{"compound": "NaBrO₃", "space_group": "P2₁3", "method": "r²SCAN", "Pugh ratio (K/G)": 1.73, "compressional wave velocity [km s⁻¹]": 4.13, "transverse wave speed cT [km s⁻¹]": 2.36, "average elastic wave velocity vm [km s⁻¹]": 2.62, "Debye characteristic temperature [K]": 318, "minimum lattice thermal conductivity κ_min [W m-1 K-1]": 0.82, "experimental value": "longitudinal speed of sound 3.945 km/s (cubic, single crystal, 300 K, Hill average of single-crystal constants, adiabatic, ultrasonic pulse), transverse speed of sound 2.235 km/s (cubic, single crystal, 298 K, Hill average of single-crystal constants, adiabatic, ultrasonic pulse), Debye temperature 217 K (from elastic constants, BrO3 counted as one unit)"}
{"compound": "ZnMgSc", "space_group": "P6₃/mmc", "method": "r²SCAN", "G [GPa]": 37.7, "E-modulus [GPa]": 94.9, "Poisson ratio": 0.26, "density [g/cm3]": 3.87, "bulk modulus B [GPa]": 65.2, "universal anisotropy": 0.56}
{"compound": "Cu₂UGe₂", "space_group": "I4/mmm", "method": "r²SCAN", "Ge 4s orbital occupancy per atom": 1.3, "normalized first moment of the occupied Ge 4s projected density of states about EF [eV]": -9.33, "Ge 4p orbital occupancy per atom": 3.1, "normalized first moment of the occupied Ge 4p projected density of states about EF [eV]": -3.51}
{"compound": "UNaGeO₅", "space_group": "C2/c", "method": "HSE06", "computed direct gap Eg^dir [eV]": 3.91}
{"compound": "FeRhIr3", "space_group": "P-1", "method": "r²SCAN", "maximum integrated spin magnetization within an atomic sphere [μ_B]": 3.22}
{"compound": "In₃IrMg₃Ge₂", "space_group": "P-62m", "method": "r²SCAN", "minimum iridium–indium bond distance d_min [Å]": 2.73, "minimum indium–germanium bond distance d_min [Å]": 2.76, "minimum magnesium–iridium bond distance d_min [Å]": 2.78}
{"compound": "ZnAg₉Mg₂", "space_group": "P4/mmm", "method": "r²SCAN", "ρλ along the worst axis [×10⁻¹⁶ Ω m²]": 9.56}
{"compound": "BaPdAsO6", "space_group": "P312", "method": "r²SCAN", "E_f [eV atom⁻¹]": -1.43}
{"compound": "Ni₁₅Co₂Y₂", "space_group": "R-3m", "method": "r²SCAN", "Drude plasma energy ħΩ_p [eV]": 3.12, "rms band velocity at the Fermi level [×10⁵ m/s]": 2.11, "λ × ρ0 [×10⁻¹⁶ Ω m²]": 15.7, "ħω_p,min [eV]": 3.10, "maximum Drude plasma frequency [eV]": 3.13, "best-axis ρλ [×10⁻¹⁶ Ω m²]": 15.4}
{"compound": "WCrO₄", "space_group": "P2₁/c", "method": "r2SCAN+U", "electron effective mass m* [m_e]": 0.73}
{"compound": "TaMnLi₃O₆", "space_group": "C2", "method": "r2SCAN+U", "T_MFA [K]": 12, "TCW [K]": 12}
{"compound": "KZnO₂Cl₃", "space_group": "P2₁/c", "method": "r2SCAN+rVV10", "μ0M [T]": 0.13}
{"compound": "PtErSi", "space_group": "Pnma", "method": "r²SCAN", "Im ε_inter at ħω = 0.5 eV": 36, "Im ε_inter at ħω = 0.75 eV": 24, "Im ε_inter at ħω = 1 eV": 18, "Im ε_inter at ħω = 1.25 eV": 16, "Im ε_inter at ħω = 1.5 eV": 20, "Im ε_inter at ħω = 2 eV": 14}
{"compound": "NiMg₂La", "space_group": "Cmcm", "method": "r²SCAN", "La 5d contribution to N(EF) in states per eV per La atom": 1.07, "La 4f contribution to N(EF) in states per eV per La atom": 0.11, "Ni 3d contribution to N(EF) in states per eV per Ni atom": 0.37}
{"compound": "Ni₅Te", "space_group": "C2/m", "method": "r²SCAN", "Vzz(Te) [×10²¹ V/m²]": 2.99, "electric field gradient asymmetry η at the tellurium nucleus": 0.58}
{"compound": "WZn₂AgO₆", "space_group": "P2₁/c", "method": "r²SCAN", "electron DOS effective mass [m_e]": 3.4, "effective density of states in the conduction band at room temperature [cm⁻³]": 1.6e+20, "ΔE to next CB (same spin) [eV]": 0.00, "effective mass (holes) [m_e]": 3.9, "hole density-of-states effective mass [m_e]": 5.8, "valence band effective density of states Nv at room temperature [cm⁻³]": 3.5e+20}